Calculated properties

We ran DFT-r2SCAN on an O vacancy near the interface between monoclinic HfO2(001) and amorphous SiO2, HfO2 on top (1.5 Å into the monoclinic HfO2 from interface 1, total charge 0, reaction: the O vacancy + H2 → 2 H on its cations) (remark: one path at one site in one model; the H2 is bound to the site; the start was held apart, and is no minimum; not checked against measurements) and found that its IS energy referenced to the separated reactants, neutral site and gas-phase H2 is -0.17 eV. We ran HSE06 on r2SCAN geometries on an O atom (bonded to 3 In and 1 Zn; 2.58 Å from the defect) at an O vacancy holding one H (charge -1; as H on metal; the missing O was bonded to 2 In and 1 Zn; nearest metals In at 1.6 Å, In at 1.8 Å, Zn at 2.3 Å, In at 3.2 Å and In at 3.3 Å) in amorphous In-Zn oxide (In:Zn = 1:1) (remark: such values missed their lab check; a learned potential made the glass; the structure isn't a minimum in HSE06; it may ionize in a larger cell; metals trap two of the electrons, and in HSE06 such forms are almost never as stable as charge +1) and found that its ¹⁷O NMR quadrupolar coupling parameter C_Q is -1.48 MHz. When the gas-phase dissociation SiHMe3 → SiHMe2 + CH3 is calculated with r2SCAN-D4//ωB97X-D3(BJ) (remark: not checked against measurements), the bond dissociation energy at 0 K is 3.57 eV. When TiO2 in the rutile structure with Mg on 1 of the Ti sites and 1 O site left vacant in 8 formula units ((110) film with in-plane lattice fixed to IrO2, most favorable arrangement found, space group Cm, No. 8, a ≤ b in the ideal rutile frame) is calculated with DFT-PBEsol (remark: the same calculation in PBEsol on the r2SCAN+rVV10 structure missed its lab check; for one orientation of the dopants; its symmetry isn't settled), the optical dielectric constant along the a axis is 6.19, the bb component of the electronic dielectric tensor is 6.19 and the optical dielectric constant along the c axis is 6.50. We ran optB88-vdW//r2SCAN+rVV10 on the reaction O-H* + Mo(NMe2)4 → O-Mo(NMe2)3* + HNMe2 (Mo(NMe2)4 = tetrakis(dimethylamido)molybdenum) on TiN(111) surface with a full O monolayer at bulk-continuation N sites, one in three O present as O-H (cell footprint 0.93 nm²) (remark: r2SCAN+rVV10 missed its lab check on barriers; a lower, reacted state exists; from a constrained structure, not a true saddle) and found that its activation barrier relative to the adsorbed state is 0.07 eV. When an In atom (in CH3In; bonded to C, and to 2 N of the surface) of reacted InMe3 (split into CH3In (on N) and 2 × CH3 (on Al)) on bare AlN(10-10) surface (1.08 nm⁻² coverage) is calculated with r2SCAN on r2SCAN+rVV10 geometries (remark: other products may be lower), the Bader effective charge of indium in the ground state is 1.40 e, the final-state partial charge on In from Bader analysis, including the charge of the core hole is 1.71 e and the increase in the adsorbate's Bader electron population with the core hole (an overestimate of the charge transfer) is 0.36. When SiCl3OCH(CH2N(CH3)2)(CH3)* → SiCl3* + dmap* on the Ni/Si-terminated NiSi(111) surface (dmap: 1-dimethylamino-2-propoxide) is calculated with RPBE//rev-vdW-DF2 (remark: it probably has a faster way to split; only an estimate, as no saddle converged; the reactant is unbound in this method, so this means little), the activation energy (E_a) relative to the adsorbed reactant state is 1.73 eV. When the reaction [C8H17S]* + MoCl5 → Cl* + [C8H17S]MoCl4 at a full inhibitor layer of 1-octanethiol (bound by OctSH + OH* → C8H17S* + H2O; 4.5 per nm²), less one molecule per cell, on amorphous Al2O3 with 7.2 OH per nm² (1.11 nm² cell) is calculated with HSE06-D3(BJ)//r2SCAN+rVV10 (remark: not checked against measurements; from a constrained structure, not a true saddle; one patch of a glass that a learned potential made; the slab has a lower form; the true top may be higher), the E_TS − E(separated reactants) is -1.00 eV and the activation barrier relative to the adsorbed state is 0.63 eV. When crystalline InGaZnO4 (R3m) at a substitutional Hf doping level of 3.1×10²¹/cm³ (Ga-site fraction 25%) (periodically doped crystal, Ga and Zn segregated by layer, neutral dopants, cell held at the pristine r2SCAN size and shape, no spin-orbit interaction) is calculated with LAK on r2SCAN geometries (remark: not checked against measurements), the M_rms·V_cell for dopant scattering of electrons (q = 1.12 Å⁻¹, states 2.69 eV from E_c) is 55 eV Å³. When Br transfer from adsorbed SiHBr to the Mo/Si-terminated tetragonal MoSi2(110) surface to give SiH* and Br* is calculated with RPBE//rev-vdW-DF2, the activation energy (E_a) relative to the adsorbed reactant state is 0.42 eV. We ran harmonic transition-state theory on RPBE//rev-vdW-DF2 on NH3* → NH2* + H* on Rh(111) precovered with 4.0 Cl/nm² (1.01 nm² of surface per periodic cell) and found that its log10(k_1/s⁻¹), forward step, T = 200 °C is -2.6, its log10(k_1/s⁻¹), forward step, T = 300 °C is 0.0, its log10(k_1/s⁻¹), forward step, T = 400 °C is 1.9, its 300 °C reverse rate constant per site at unit coverages, log10(k/s⁻¹) is 4.7 and its log10 γ (reaction probability per gas-phase collision with the surface, no blocking by the layer, 300 °C) is -12.4. We ran PBEsol + Landauer transport on the TaN(111)/Rh(111) contact (Ta-terminated rock-salt TaN, fcc Rh) (stacking from bottom to top, 3:4 coincidence cell, strain ≤ 0.1%, close-packed rows rotated by 30° from one crystal to the next) (remark: the same calculation in r2SCAN missed its lab check on sharp joins of pure metals; an idealized interface) and found that its specific resistance (resistance × area) is 0.934 fΩ m², its average reflection probability for electrons incident from the lower TaN is 59.3 %, its mean electron reflectivity seen from the upper Rh is 68.8 % and its Landauer conductance per unit area is 0.6859 ×10¹⁵ S/m². When [Fe(H2O)6]³⁺(aq) + C4H5NO4²⁻(aq) ⇌ [Fe(C4H5NO4)(H2O)3]⁺(aq) + 3 H2O (ligand, in any protonation state: L-aspartate) is calculated with PBE0-D3(BJ)/SMD//B3LYP-D4 with no outer waters (remark: the same calculation in ωB97M-V/SMD missed its lab check; the method's mean absolute error on like measurements is 8.8 log units), the binding constant expressed as log10 K at 25 °C is 36.8. We ran PBE0-D3(BJ) on gaseous AlH3(NH2Me) and found that its interatomic distance between the central aluminum atom and the hydrogen atom of the ligand is 1.604 angstrom, its interatomic distance between the central aluminum atom and the nitrogen atom of the ligand is 2.045 angstrom, its q_IAO of the central Al is 0.53 e and its central-atom Al charge from Bader charge analysis is 2.27 e. When the etch step (*O)Si(OH)3 + H2O(g) → *OH + Si(OH)4(g) (H2O breaking the last Si-O back bond; once the site has reacted with 2 H2O) on SiO2 (amorphous, OH surface density 4.1/nm²) (Si site with initial Si-O bond lengths of 1.61, 1.61, 1.63 and 1.65 Å, cleavage of the 1.63 Å bond, 1.45 nm² surface cell) is calculated with r2SCAN+rVV10 (remark: one patch of a glass that a learned potential made; one site of one small amorphous model; the surface is metastable, as it has a lower form), the new O-H bond length in the product is 0.96 angstrom. We ran ωB97X-D3(BJ) on gaseous HfCl3(OH)⁻ (doublet, anion of: trichloro(hydroxo)hafnium) and found that its ZPE is 0.410 eV, its smallest harmonic wavenumber is 50 cm-1 and its maximum harmonic vibrational wavenumber is 3969 cm-1. We ran DFT-PBEsol on polar orthorhombic (Pca21) HfO2 with Ca on 3.12% of the cation sites and compensating vacancies on 1.56% of the O sites (coherently strained (111) film, -1% biaxial, disorder represented by one Hf31CaO63 quasirandom cell, single ferroelectric domain, 1-axis long, 3-axis parallel to the fluorite-referenced polarization) (remark: not checked against measurements) and found that its stiffness coefficient C44 is 88 GPa, its stiffness coefficient C55 is 88 GPa and its stiffness coefficient C66 is 125 GPa. We ran rev-vdW-DF2 on the surface reaction Sc(CH3C(O)CHC(CH2)O)(ads) → Sc(ads) + CH3C(O)CHC(CH2)O(ads) on Al3Sc(111), Al/Sc-terminated (remark: the saddle has no imaginary mode on a rigid slab; DFT didn't follow the whole path) and found that its d_TS(Sc-C), breaking bond is 5.71 angstrom, its q_Bader(ads) at the TS is -0.99 e and its zero-point energy correction to the forward activation energy is -0.02 eV. We ran r2SCAN on PBEsol geometries on a random distribution of interstitial oxygen in Al3Ni2 (P-3m1) (defect-to-lattice-site ratio 3.0:100, DFT site search used to set the initial position) (remark: the interstitials may not be on their most stable site; many interstitials left their starting site) and found that its density of states at the Fermi level is 0.24 states/(eV atom). We ran PBEsol on rescaled r2SCAN geometries on interstitial C in TaN (P-6m2) (most stable site, C taken from CH4 with release of H2) (remark: not checked against measurements) and found that its solution energy E_sol excluding zero-point energy is 7.01 eV and its impurity solution energy after r2SCAN zero-point correction is 6.50 eV. We ran r2SCAN+rVV10 on a free-standing (100) film of 6 cation layers cut from polar orthorhombic (Pca21) HfO2 (polar axis c, 1×2 cell, bare, doped with 2 La for Hf and 1 O vacancy per 51 Å² cell, dopants in the second cation layer) (remark: not checked against measurements; includes a move of the O vacancy to the surface) and found that its La doping energy ΔE with uptake of La2O3 (hexagonal) and release of HfO2 (monoclinic) is 0.600 eV per La and its change in vacuum-level offset upon doping (face nearer the dopants minus far face) is -0.07 eV. We ran r2SCAN-D4//ωB97X-D3(BJ) on the gas-phase dissociative ionization e⁻ + FeCpMe(CO) → FeMe(CO) + Cp⁺ + 2 e⁻ (remark: not checked against measurements) and found that its thermodynamic energy threshold E_thr at 0 K is 11.38 eV. When the Cl dissociation step SiCl3OC(CH3)(CHC(CH3)(O))(ad) → SiCl2OC(CH3)(CHC(CH3)(O))(ad) + Cl(ad) on the Si-terminated IrSi(011) slab (bulk cell with b < a < c) is calculated with RPBE//rev-vdW-DF2, the apparent activation energy relative to the gas-phase reactant is 0.50 eV. We ran optB88-vdW//rev-vdW-DF2 on a CH2CHCH surface species on C54-TiSi2(131) with Si and Ti in the outermost layer (axis lengths a < b < c) (remark: the same calculation in rev-vdW-DF2 missed its lab check) and found that its energy of formation from CH4(g) and H2(g) is 2.01 eV.